Simulation summary

compound  symmetry  system  experiment  functional  remark  electronic contribution to the dielectric constant
rhombohedral KIO3  R3m  -  -  BLYP  -  3.14
brown phase BaNd2CuO5  -  -  -  DFT-PBE  -  5.60
1:2 ordered perovskite barium magnesium niobium oxide  -  r2SCAN-D4 optimized structure  -  DFT-r2SCAN  -  4.49
CaTa2O6  Pnma  -  -  r2SCAN0  -  4.07
chalcopyrite cadmium silicon diarsenide  I-42d  -  electronic permittivity = 11.6 (in the basal plane)  PBE0  -  10.3
spinel CdCr2Se4  Fd-3m  -  electronic permittivity = 11 (spinel, 295 K)  PBE+D3  D3 may have made this false  12.6
cubic germanium(II) telluride  -  -  GeTe (R3m): electronic permittivity = 35 (2e+20 carriers per cm³)  DFT-HSE06  -  65.3
orthorhombic gadolinium scandium oxide  -  using the r²SCAN-D3 relaxed structure  -  DFT-HSE06  on the structure from r²SCAN+D3  4.21